Calculated properties

[r2SCAN] Pd3Sr3Si2 (No. 62): average Bader volume of Sr = 20.0 Å^3, average Bader volume of Pd = 28.2 Å^3, average Bader volume of Si = 21.0 Å^3